First-principles data

r²SCAN predicts that Cs2K2TeO5 (space group P42/mnm) has an isochoric specific heat at 298 K of 0.384 J/(g K).
r²SCAN+U predicts that GaAl2VO6 (space group R3) has an isochoric specific heat at 298 K of 0.638 J/(g K).
r²SCAN gives Mo2AlNaO8 (space group C2/c) an isochoric specific heat at 298 K of 0.588 J/(g K).
r²SCAN gives CaGe4O9 (space group C2) an isochoric specific heat at 298 K of 0.524 J/(g K).
r²SCAN+rVV10 gives WMgO4 (space group C2/c) an isochoric specific heat at 298 K of 0.395 J/(g K).
r²SCAN+rVV10 gives BI3 (space group P6_3/m) an isochoric specific heat at 298 K of 0.224 J/(g K).
r²SCAN+U predicts that CrLaO4 (space group I4_1/amd) has an isochoric specific heat at 298 K of 0.449 J/(g K).
r²SCAN predicts that Ba2Sr(BO3)2 (space group C2/m) has an isochoric specific heat at 298 K of 0.406 J/(g K).
r²SCAN predicts that Cu2InAlSe4 (space group I-4) has an isochoric specific heat at 298 K of 0.320 J/(g K).
r²SCAN gives Ge2B2O5 (space group P1) an isochoric specific heat at 298 K of 0.566 J/(g K).
r²SCAN gives RhScTe (space group F-43m) an isochoric specific heat at 298 K of 0.256 J/(g K).
r²SCAN+U predicts that CrAl3Zn2O8 (space group R-3m) has an isochoric specific heat at 298 K of 0.611 J/(g K).
r²SCAN+rVV10 gives Ba3Te2S (space group P-3m1) an isochoric specific heat at 298 K of 0.210 J/(g K).
r²SCAN+U predicts that CuCo2(AsO4)2 (space group P-1) has an isochoric specific heat at 298 K of 0.519 J/(g K).
r²SCAN+rVV10 predicts that Zr2HfS6 (space group C2/m) has an isochoric specific heat at 298 K of 0.365 J/(g K).
r²SCAN+rVV10 predicts that BaB2Se4 (space group Cc) has an isochoric specific heat at 298 K of 0.306 J/(g K).
r²SCAN predicts that RbGd2CuS4 (space group Cmcm) has an isochoric specific heat at 298 K of 0.316 J/(g K).
r²SCAN+rVV10 predicts that MgIn2SnAs4 (space group I-42m) has an isochoric specific heat at 298 K of 0.279 J/(g K).
r²SCAN+rVV10 gives SnGeOF2 (space group C2/m) an isochoric specific heat at 298 K of 0.443 J/(g K).
r²SCAN predicts that In2Ba3O5Se (space group P4/mmm) has an isochoric specific heat at 298 K of 0.302 J/(g K).
r²SCAN gives ZnMnGa4S8 (space group P-4) an isochoric specific heat at 298 K of 0.474 J/(g K).
r²SCAN predicts that AlScZnO4 (space group Imma) has an isochoric specific heat at 298 K of 0.633 J/(g K).
r²SCAN predicts that TiCaO3 (space group P2_1/c) has an isochoric specific heat at 298 K of 0.694 J/(g K).
r²SCAN gives MgPtB2O6 (space group R-3) an isochoric specific heat at 298 K of 0.440 J/(g K).